a-In-Zn-O (cation ratio In:Zn = 2:1), O atom (bonded to 4 In at 2.07 to 2.25 Å), defect-free, quenched sample 4
functional: HSE06 on r2SCAN geometries
remark: such values missed their lab check; a learned potential made the glass
electric quadrupole coupling constant C_Q of the O-17 nucleus: 0.50 MHz

Ga_1 on Au(100)
functional: RPBE
remark: the same calculation in r2SCAN+rVV10 missed its lab check on barriers
lowest hopping diffusion barrier: 0.413 eV

OH-terminated α-cristobalite SiO2(101) bearing 4.9 single Si–OH groups per square nanometer, O atom (in a molecule with no bond to the surface; bonded to C and Si; accepting an H bond from O; one of 2 alike) of intact adsorbed SiHMe(OEt)2, coverage 0.61 per nm²
functional: r2SCAN ΔSCF on r2SCAN+rVV10 geometries
remark: its lab check passed, but had no case like this
O 1s core-level binding energy (CLBE, from the surface's pre-adsorption vacuum level, aligned to one measured peak): 538.20 eV
ΔE_B(O 1s) relative to the substrate line: 0.22 eV
O 1s core-level shift excluding final-state screening, relative to the same line of the substrate: 0.34 eV
final-state (screening) contribution to the O 1s binding energy shift from the substrate line: -0.12 eV

acetic acid attack in water that cleaves the Ta–O bond of a TaO(OH)2-OTaO(OH)2 cluster used to model Ta2O5, 3 further explicit waters, etchant at 1 mol/L, a path on which the metal first binds the new group
functional: r2SCAN-D4/SMD//B3LYP-D4
remark: this method missed its lab check; the change with temperature is unreliable; the metal has fewer neighbors than in many solids, so may react far more easily than its film; the metal may hold too few waters; ωB97M-V's barriers on metals are below measured ones; forms with a further bridge, which can be much lower, were left out
base-10 logarithm of the per-bond Eyring rate in s⁻¹ at 80 °C and an etchant concentration of 1 mol L⁻¹: 5.0

wurtzite ZnS with Ca on 25% of the cation sites, stress-free, one quasi-random Zn36Ca12S48 cell, lowest unconstrained path found for polarization reversal in 48 formula units
functional: HSE06 on r2SCAN+rVV10 geometries
remark: not checked against measurements
switching barrier E_b: 52.2 meV per formula unit

solid Re(C5HMe4)O3 (C5HMe4 has SMILES Cc1c(C)c(C)[cH-]c1C), molecular crystal, space group P21/c
functional: rev-vdW-DF2
mass density: 2.512 g cm⁻³
cell edge length parallel to the unique axis: 6.004 Å
frequency of the lowest optical mode at the Γ point: 19 cm-1

bare m-HfO2(-111), band of the antisymmetric Hf-O stretch of O bonded to two Hf (one mode per cell) at the reacting site after the step HfCl3* → HfCl2* + Cl* (earlier: HfCl4 dissociates at its bond to Cl), 1.3 nm² cell
functional: DFT (PBEsol)
remark: such values missed their lab check in r2SCAN+rVV10; the product may have lower forms
ω_harm: 755 cm-1

P_1 on clean RuAl(110)
functional: transition-state theory on rev-vdW-DF2
remark: the same calculation in r2SCAN+rVV10 missed its lab check on barriers
rate constant k_hop(25 °C) per path, easiest direction: 1.8e-07 s⁻¹
rate constant k_hop(100 °C) per path, easiest direction: 0.0014 s⁻¹
rate constant k_hop(250 °C) per path, easiest direction: 42 s⁻¹
rate constant k_hop(400 °C) per path, easiest direction: 12000 s⁻¹

Ag (Fm-3m), N trapped at a vacancy, vacancies in equilibrium, under 1 bar each of NH3 and H2, if no compound forms
functional: PBEsol on rescaled r2SCAN geometries
remark: not checked against measurements; a site further from the vacancy may bind it more
log₁₀ solubility of N (N/host atomic ratio) at 100 °C: -59.9
log₁₀ solubility of N (N/host atomic ratio) at 400 °C: -32.0
log₁₀ solubility of N (N/host atomic ratio) at 800 °C: -18.9

argutite (GeO2), substitutional As on the Ge site neighboring a H interstitial, charge +1, spin 1/2, about C1 symmetry, nucleus: O with 2 Ge at 1.86 to 1.93 Å and 1 As at 1.91 Å, 1.91 Å from the atom with the most spin
functional: PBEsol on HSE06 geometries
remark: this charge is never the stable one
¹⁷O isotropic hyperfine coupling constant: -85.1 MHz
¹⁷O anisotropic hfi parameter (A∥ − a)/2: -15.0 MHz
¹⁷O NQCC: 8.20 MHz
Voronoi spin population of the atom: 0.095 electrons

gallium vacancy in the vicinity of the interface between a pseudomorphic Al0.25Ga0.75N layer and GaN(0001), 1.6 Å into the GaN from interface 2, the N face, (000-1), of GaN against Al0.25Ga0.75N, at a site bonded to 4 N
functional: hybrid DFT (HSE06)
remark: one site in one model; the defect moves or rebonds away from this site; this method missed its lab check; includes rebonding
ΔQ = (Σ m_i ΔR_i²)^½ between charge states +3 and 0: 11.5 amu^½ Å

pristine Rh(111), surface Rh atom (bonded to 9 Rh, and to C of the adsorbate; 0.1 Å above the adsorbate-free surface's top heavy atom; one of 6 alike) beside the adsorbed product of the step Co(C5H5)(CO)* → Co(C5H5)* + CO* (earlier: CoCp(CO)2 dissociates at its bond to CO), coverage 1.01 per nm²
functional: r2SCAN on r2SCAN+rVV10 geometries
remark: may be in another magnetic state; the product may have lower forms
Bader atomic charge q(Rh) in the electronic ground state: 0.04 e
Bader charge on Rh in the core-hole state, including the charge of the hole: -0.09 e
full span of initial-state Rh 3d5/2 XPS shifts within the set of like atoms (highest − lowest): 0.06 eV

a-InGaZnO4 (6.9 OH/nm²), band of the antisymmetric C-H stretch of CH3 bonded to Si (the higher in wavenumber of 2 such; 3 modes per cell) at the reacting site after the step O-H* + O-SiMe2(NMe2)* → (O)2SiMe2* + HNMe2 (earlier: SiMe2(NMe2)2 binds at O-H and loses NMe2 as HNMe2), 1.2 nm² cell
functional: r2SCAN+rVV10
remark: not checked against measurements; one small patch, and a learned potential made the glass; the product may have lower forms
I_IR per cell (E ⊥ surface): 1.4 km/mol

C (Fd-3m), In on C's site, charge +1, spin 1, about C3v symmetry, nucleus: C with 4 C at 1.51 to 1.55 Å, 2.27 Å from the atom with the most spin, mean of 3 alike
functional: r2SCAN on HSE06 geometries
Voronoi spin population of the atom: 0.033 electrons

indium interstitial in amorphous La2Si2O7, charge +1, mean over cells
functional: DFT (r2SCAN)
remark: a learned potential made the glass
In Bader charge, transition-state configuration of migration: 0.82 e
net spin moment at the transition state of migration: 0.0 Bohr magnetons
distance from In to its nearest atom at the transition state of migration: 2.12 Å
transition-state strain energy of the glass matrix for migration: 3.44 eV

atomic Rh adsorbed on Al/Rh-terminated RhAl(110) precovered with 7.9 P per nm², 1.01 nm² cell
functional: rev-vdW-DF2
remark: the surface itself rearranges; the layer has a lower arrangement that the search missed; the search may have missed a lower arrangement of the layer
net QTAIM charge on the adsorbate: -0.43 e
adsorbate-induced work function change: -0.01 eV
highest-frequency harmonic mode of the adsorbate: 179 cm-1

amorphous In2O3, hydroxyl's O at interstitial H (charge +1)
functional: LAK with a full core hole on r2SCAN geometries
remark: such values missed their lab check; a learned potential made the glass; some sites aren't minima in HSE06; some sites include a lasting rearrangement of the glass
shift of the intensity-weighted mean energy of the oxygen K-edge absorption from the same atom's defect-free value, averaged across 29 sites: 1.07 eV
O K-edge absorption centroid shift relative to the same atom without the defect, minimum over 29 sites: 0.59 eV
O K-edge absorption centroid shift relative to the same atom without the defect, maximum over 29 sites: 1.86 eV
SD (1σ) of the shift in O K-edge XANES centroid energy over 29 sites: 0.26 eV
O K-edge NEXAFS centroid shift from the defect-free reference at the same atom, averaged over 6 sites with 2 In nearest neighbors: 1.16 eV
O K-edge NEXAFS centroid shift from the defect-free reference at the same atom, averaged over 22 sites with 3 In nearest neighbors: 1.04 eV

H2O on F-precovered Mo(321) (10.8 F/nm²), 1.11 nm² cell
functional: rev-vdW-DF2
remark: this method missed its lab check on clean surfaces; it binds differently on the clean surface
weakening of adsorption relative to the clean surface (positive if weaker): 0.41 eV

atomic Cl adsorbed on Ru/Si-terminated CsCl-type RuSi(110) precovered with 14.4 Si per nm², 0.97 nm² cell
functional: r2SCAN+rVV10//rev-vdW-DF2
remark: the same calculation in rev-vdW-DF2 missed its lab check on clean surfaces; the surface itself rearranges
binding energy to the surface (negative if bound): -3.46 eV
weakening of adsorption relative to the clean surface (positive if weaker): -0.39 eV

a-In-Ga-O (cation ratio In:Ga = 3:1), In atom (bonded to 6 O; 3.96 Å from the defect) at interstitial H (charge -1; as H on metal; nearest metals In at 1.8 Å, In at 1.9 Å, In at 3.0 Å, In at 3.1 Å and In at 3.1 Å)
functional: LAK on r2SCAN geometries
remark: such values missed their lab check, which had only other elements; a learned potential made the glass; usually not the lowest form at this charge
indium-115 quadrupolar coupling C_Q: 143 MHz

abstraction reaction OH + Sc(N(CH3)2)3 → Sc(CH3NCH2)(N(CH3)2)2 + H2O (gas phase)
functional: ωB97M-V//ωB97X-D3(BJ)
remark: this method missed its lab check on activation energies; the saddle lies below the separated products
ΔH‡(298 K) relative to separated reactants on the doublet surface: -215.6 kJ/mol

Pd(111) with its terrace covered by 1.0 Br per nm², etch step *PdBr + *Br → PdBr2(g) (the Pd is an adatom, and takes Br from the terrace), 1.05 nm² cell
functional: r2SCAN+rVV10
remark: not checked against measurements; a higher saddle may lie on the way; another form of the site takes a further ligand with no barrier; r2SCAN+rVV10's magnetism here may be an artefact; the saddle may be that of another motion
activation energy: 0.04 eV
reverse reaction barrier with the products still adsorbed: 0.17 eV

gas-phase dissociation Se(NH2)(NEt2)⁻ → Se(NH2)⁻ + NEt2
functional: ωB97M-V//ωB97X-D3(BJ)
remark: not checked against measurements; the ion is at best metastable
E_diss at 0 K: 0.44 eV

MgO, substitutional Ga on the Mg site neighboring substitutional N on the O site, charge +1, spin 1/2, about C2v symmetry, nucleus: O with 1 Ga at 2.06 Å and 5 Mg at 2.11 to 2.18 Å, 2.88 Å from the atom with the most spin, mean of 4 alike
functional: r2SCAN on HSE06 geometries
remark: in a test radical the isotropic part was over 25% off the all-electron value
¹⁷O isotropic hyperfine coupling constant: -0.47 MHz
¹⁷O anisotropic hfi parameter (A∥ − a)/2: -2.36 MHz